DFT results

RbNa2CaPd6B2 (P6/mmm, #191), face: (0 0 1); r²SCAN; share of the equilibrium shape on {0001}: 47 %
MgCr3Se4 (I4/mmm, #139); r²SCAN; volume: 19 Å³ per atom
K3Sr5Sm4AsS11 (Pmma, #51); r2SCAN+rVV10 (remark: 4f moments left out); magnetic moment: 0.0 μB per atom
Al2GeO5 (Pnma, #62); HSE06; calculated band gap: 5.8 eV
InGaAs2 (P-42c); HSE06; calculated band gap: 0.8 eV; vs measured: Ga0.5In0.5As (alloy, F-43m): band gap 0.75 eV
(11-1)-oriented K2Pt2In surface (C2/c, #15); RPBE (remark: on (11−1), C next to Pt, O to In and K); barrier to splitting gaseous CO2 in RPBE: 0.44 eV; energy of CO2's fragments side by side in RPBE: -0.08 eV; transition-state energy for splitting CO2 in RPBE: 0.44 eV
RbZnP (P63/mmc, #194); r²SCAN; formation energy: -0.6 eV per atom
(110)-oriented Rb2SnO3 surface (Cmcm, #63); r²SCAN; surface energy: 0.4 J/m²
Ca3IrC4 (C2/m, #12), no spin; r2SCAN+rVV10; density: 4.67 g/cm³; cohesive energy: 5.92 eV/atom; states at Fermi level: 0.223 per eV per atom
fergusonite LaNbO4 (C2/c, #15); r²SCAN; density: 5.86 g/cm³; energy above competing phases: -83 meV/atom; cohesive energy: 7.03 eV/atom; vs measured: density 5.906 g/cm³ (monoclinic, powder, X-ray density, XRD unit cell)
In2V3Cl8 (P63/mmc, #194); r2SCAN+rVV10; formation energy: -1.5 eV per atom
Cr3Te4 (C2/m, #12); r²SCAN; magnetic moment: 1.4 μB per atom; vs measured: saturation moment per atom 0.857 μB (approximate, printed per Cr atom)
CaSnTeSe (P4/mmm, #123); HSE06; calculated band gap: 0.2 eV
Cu2Zn5BeAl2Se4S6 (C2, #5); HSE06; formation energy: -0.9 eV per atom
ordered Cd0.5Zn0.5Se0.5S0.5 (R3m, #160); r²SCAN; density: 5.00 g/cm³; energy above competing phases: 86 meV/atom; cohesive energy: 2.79 eV/atom
KNa3GeNb2TeO12 (R3, #146); r²SCAN; formation energy: -2.2 eV per atom